Computed values

[r2SCAN] PbSbO2Br in Cmcm: quadrupole coupling size (Br) = 26.0 MHz, highest NQR line (Br) = 13.7 MHz
[r2SCAN] AgInGaBi in F-43m: unscreened plasma energy of free electrons = 4.50 eV, lowest plasmon = 11.21 eV, plasmonic quality −ε1/ε2 at 633 nm = 0.88, sunlight absorbed by an opaque piece = 21 %, daylight through a 10 nm film = 8 %, mean interband ε2 from 800 to 2500 nm = 93
[r2SCAN] Lu3Ru2Hg in P4/mmm: theoretical band gap with spin-orbit coupling = 0.00 eV
[r2SCAN] Y3IrPtAgIn3 in P-6: energy of formation = -0.82 eV/atom
[r2SCAN] La3CuN in Pnma: wavelength (dip in reflectance) = 400 nm, reflectance (dip in reflectance) = 30 %
[r2SCAN] LiY3Si2O8F2 in C2/c: mean Bader basin volume (Li) = 3.6 Å³, mean Bader basin volume (Y) = 12.0 Å³, mean Bader basin volume (Si) = 2.8 Å³, mean Bader basin volume (O) = 14.6 Å³, mean Bader basin volume (F) = 13.5 Å³
[r2SCAN] FePt2 in C2/m: states at the Fermi level per eV per atom of its element (Fe 3d) = 0.87, states at the Fermi level per eV per atom of its element (Pt 5d) = 0.47
[r2SCAN+rVV10] Ba5Hg2Sb4O2 in C2/m: energy of formation = -1.52 eV/atom